DFT results

Task: estimate the PET-OMat-S (machine-learned potential) result for Co₂OS (space group P-6m2) (P = 10 GPa) (remark: without LO-TO splitting).
Answer: maximum zone-center phonon frequency (no LO-TO splitting) 365 1/cm

Task: estimate the MACE-MPA-0+D3(BJ) (machine-learned potential) result for Zr₃HfO₈ (space group P1) (ε_[001] = +3%, uniaxial).
Answer: strain energy 6.714 meV per atom and uniaxial stress (tension positive) 6.441 GPa

Q: What does rVV10 give for alpha-BeCl2 (space group Ibam) (+3.6% biaxial strain in the (001) plane, other dimensions held)?
A: The effective mass of electrons is 0.43 m_e.

Q: What does LDA give for corundum V₂O₃ ((0001) in-plane biaxial strain of +0.75%)?
A: The magnetic moment per atom is 0.39 Bohr magnetons per atom.